DFT results

Task: estimate the DFT-PBE result for PtCu4Al5 (C2/m, #12).
Answer: density 6.671 g/cm3, average nearest-neighbour interatomic distance 2.486 Å, unit-cell edge length a 12.26 Å, b-axis length 4.106 Å, lattice constant c 6.939 Å and lattice parameter β (conventional cell) 123.7 degrees

Task: estimate the DFT-PBEsol result for CdZnGe2O6 (R3, #146).
Answer: density 6.544 g/cm3, average nearest-neighbour interatomic distance 1.930 Å, unit-cell edge length a 5.064 Å, lattice constant c 14.36 Å and ⟨d⟩ from the Ge site to its 6 NNs 1.917 Å